formula	space group	method	resistivity of a square wire of width 8 nm at room temperature [uOhm cm]
Pd₂Zn	I4/mmm	PBEsol	12.3
BaPd2Ge	P63/mmc	PBEsol	19.5
PbNbSe2	P63/mmc	PBEsol	40.4
δ′-NbN	-	PBEsol	25.4